First-principles data

Within transition-state theory on r²SCAN+rVV10, tricarbonyl(trimethylenemethane)ruthenium adsorbed on aminated m-HfO2(001) slab carrying bridge-bonded NH2 (3.8 nm⁻²) and bridge-bonded OH (3.8 nm⁻²) (1.06 nm² cell) (remark: not checked against measurements; a lower, reacted state exists; the slab has a lower form) is found to have an Arrhenius Ea for molecular desorption at 250 °C of 0.57 eV, a log10 of the frequency factor for molecular desorption in s⁻¹ at 250 °C of 17.3, a lg(k_des/s⁻¹), molecular desorption, T = 150 °C of 10.5, a lg(k_des/s⁻¹), molecular desorption, T = 250 °C of 11.8 and a lg(k_des/s⁻¹), molecular desorption, T = 350 °C of 12.7.
The reaction [C6H6N]* + RuCpEt(CO)2 → Et* + [C6H6N]Ru(C5H5)(CO)2 (RuCpEt(CO)2 = dicarbonyl(cyclopentadienyl)(ethyl)ruthenium) at a full inhibitor layer of aniline (bound by aniline → C6H6N* + ½ H2; 4.5 per nm²) on clean TiN(100) (1.78 nm² cell, gas at 10 Pa) was studied in transition-state theory on optB88-vdW//r²SCAN+rVV10 (remark: not checked against measurements; from a constrained structure, not a true saddle; with estimated vibrations), where its decadic logarithm of the rate coefficient in s⁻¹ for reaction out of the adsorbed state at 250 °C equals -47.6.
H2O adsorbed on a full inhibitor layer of butanoic acid (bound by nPrCOOH + OH* → C4H7O2* + H2O; 3.4 per nm²) on amorphous SiO2 with 4.1 OH/nm² (1.45 nm² cell) was studied in transition-state theory on ωB97M-V//r²SCAN+rVV10 (remark: r2SCAN+rVV10 missed its lab check on layers' densities and losses; one patch of a glass that a learned potential made; the slab has a lower form), where its Arrhenius Ea for molecular desorption at 250 °C equals 0.40 eV, its lg(k_des/s⁻¹), molecular desorption, T = 150 °C equals 11.3, its lg(k_des/s⁻¹), molecular desorption, T = 250 °C equals 12.2 and its lg(k_des/s⁻¹), molecular desorption, T = 350 °C equals 12.8.
Within transition-state theory on r²SCAN+rVV10, the reaction Ta(NtBu)(NMe2)3 → Ta(NtBu)(NMe2)2* + NMe2* (Ta(NtBu)(NMe2)3 = (tert-butylimido)tris(dimethylamido)tantalum) at a full inhibitor layer of aniline (bound by aniline → C6H6N* + ½ H2; 5.4 per nm²), less one molecule per cell, on pristine Cu(111) (1.48 nm² cell, gas at 10 Pa) (remark: not checked against measurements; a surface atom is drawn up, over an unknown barrier; from a constrained structure, not a true saddle; the final products' energy is unknown; the inhibitors move aside, over an unknown barrier; with estimated vibrations) is found to have a common logarithm of the net per-site reaction rate in s⁻¹ at 150 °C, competition from other reactions ignored of -35.3, a common logarithm of the net per-site reaction rate in s⁻¹ at 250 °C, competition from other reactions ignored of -29.6 and a common logarithm of the net per-site reaction rate in s⁻¹ at 350 °C, competition from other reactions ignored of -25.7.
Within transition-state theory on rev-vdW-DF2//r²SCAN+rVV10, the reaction MoO2(acac)2 → C10H13MoO6* + H* (by C-H scission; MoO2(acac)2 = bis(acetylacetonato)dioxomolybdenum) at a full inhibitor layer of aniline (bound by aniline → C6H6N* + ½ H2; 2.7 per nm²) on pristine W(110) (1.48 nm² cell, gas at 10 Pa) (remark: not checked against measurements; with estimated vibrations) is found to have a decadic logarithm of the rate coefficient in s⁻¹ for reaction out of the adsorbed state at 250 °C of -6.0.
Tetrakis(dimethylamido)hafnium adsorbed on a full inhibitor layer of p-toluidine (bound by toluidine → C7H8N* + ½ H2; 1.9 per nm²), less one molecule per cell, on pristine Ru(0001) (1.57 nm² cell) was studied in transition-state theory on optB88-vdW//r²SCAN+rVV10 (remark: not checked against measurements; with estimated vibrations), where its Arrhenius Ea for molecular desorption at 250 °C equals 2.01 eV, its lg(k_des/s⁻¹), molecular desorption, T = 150 °C equals -0.4, its lg(k_des/s⁻¹), molecular desorption, T = 250 °C equals 4.2 and its lg(k_des/s⁻¹), molecular desorption, T = 350 °C equals 7.3.